DFT results

According to LDA, a parallel MoSe<sub>2</sub> bilayer whose stacking order changes from AbA BcB to AbA CaC as one layer slides over the other (in-plane lattice strained -2% along both axes, site letters run upward, cations lowercase and anions uppercase) (remark: not checked against measurements) has a C11 component of the monolayer's 2D stiffness tensor of 145.1 N/m and a C12 component of the monolayer's 2D stiffness tensor of 28.9 N/m.
At the LDA level, a bilayer of α-In2Se3 (fourfold side up) on α-In2Se3 (fourfold side down) sliding from AbBcA BaCcB to AbBcA CbAaC stacking (at -2% biaxial strain, sites lettered from the bottom, anions in capitals) (remark: not checked against measurements) shows a C11 component of the monolayer's 2D stiffness tensor of 81.7 N/m and a C12 component of the monolayer's 2D stiffness tensor of 34.3 N/m.
According to r2SCAN+rVV10, antiparallel BL SnSe<sub>2</sub> in the AbC AcB → AbC BaC sliding transition (vertical pressure P<sub>z</sub> = 2 GPa, site labels in bottom-up order, uppercase anions) (remark: not checked against measurements) has a C11 component of the monolayer's 2D stiffness tensor of 70.6 N/m and a C12 component of the monolayer's 2D stiffness tensor of 17.3 N/m.
According to r2SCAN+rVV10, R-type 2L-BN in a sliding-induced stacking transition from Ab Bc to Ab Ca (vertical pressure P<sub>z</sub> = 8 GPa, site labels in bottom-up order, uppercase anions) (remark: not checked against measurements) has a C11 component of the monolayer's 2D stiffness tensor of 304.7 N/m and a C12 component of the monolayer's 2D stiffness tensor of 64.7 N/m.
According to r2SCAN+rVV10, antiparallel BL HfSe<sub>2</sub> in the AbC AcB → AbC BaC sliding transition (vertical pressure P<sub>z</sub> = 4 GPa, site labels in bottom-up order, uppercase anions) (remark: not checked against measurements) has a C11 component of the monolayer's 2D stiffness tensor of 78.9 N/m and a C12 component of the monolayer's 2D stiffness tensor of 14.5 N/m.
At the LDA level, a parallel bilayer of InSe sliding from AbbA BccB to AbbA CaaC stacking (at -2% biaxial strain, sites lettered from the bottom, anions in capitals) (remark: not checked against measurements) shows a C11 component of the monolayer's 2D stiffness tensor of 65.4 N/m and a C12 component of the monolayer's 2D stiffness tensor of 21.0 N/m.
At the LDA level, a parallel WSe<sub>2</sub> bilayer whose stacking order changes from AbA BcB to AbA CaC as one layer slides over the other (vertical pressure P<sub>z</sub> = 0.5 GPa, site labels in bottom-up order, uppercase anions) (remark: not checked against measurements) shows a C11 component of the monolayer's 2D stiffness tensor of 133.7 N/m and a C12 component of the monolayer's 2D stiffness tensor of 23.4 N/m.
At the LDA level, antiparallel BL HfS<sub>2</sub> in the AbC AcB → AbC BaC sliding transition (in-plane lattice strained +2% along both axes, site letters run upward, cations lowercase and anions uppercase) (remark: not checked against measurements) shows a C11 component of the monolayer's 2D stiffness tensor of 76.9 N/m and a C12 component of the monolayer's 2D stiffness tensor of 10.2 N/m.
At the r2SCAN+rVV10 level, antiparallel BL PtS<sub>2</sub> in the AbC AcB → AbC BaC sliding transition (vertical pressure P<sub>z</sub> = 2 GPa, site labels in bottom-up order, uppercase anions) (remark: not checked against measurements) shows a C11 component of the monolayer's 2D stiffness tensor of 96.4 N/m and a C12 component of the monolayer's 2D stiffness tensor of 26.7 N/m.
According to LDA, a parallel bilayer of WS2 sliding from AbA BcB to AbA CaC stacking (under a vertical pressure of 0.5 GPa, sites lettered from the bottom, anions in capitals) (remark: not checked against measurements) has a C11 component of the monolayer's 2D stiffness tensor of 158.4 N/m and a C12 component of the monolayer's 2D stiffness tensor of 32.1 N/m.
At the rev-vdW-DF2 level, a bilayer of α-In2Se3-type In2S3 (fourfold side down) on α-In2Se3-type In2S3 (fourfold side up) sliding from AcBbA BcCaB to AcBbA CaAbC stacking (site order: bottom to top, uppercase = anion) (remark: not checked against measurements) shows a C11 component of the monolayer's 2D stiffness tensor of 78.2 N/m and a C12 component of the monolayer's 2D stiffness tensor of 28.0 N/m.
According to r2SCAN+rVV10, antiparallel BL ZrSe<sub>2</sub> in the AbC AcB → AbC BaC sliding transition (vertical pressure P<sub>z</sub> = 4 GPa, site labels in bottom-up order, uppercase anions) (remark: not checked against measurements) has a C11 component of the monolayer's 2D stiffness tensor of 72.7 N/m and a C12 component of the monolayer's 2D stiffness tensor of 13.8 N/m.
At the LDA level, antiparallel BL SnS<sub>2</sub> in the AbC AcB → AbC BaC sliding transition (vertical pressure P<sub>z</sub> = 2 GPa, site labels in bottom-up order, uppercase anions) (remark: not checked against measurements) shows a C11 component of the monolayer's 2D stiffness tensor of 77.5 N/m and a C12 component of the monolayer's 2D stiffness tensor of 18.6 N/m.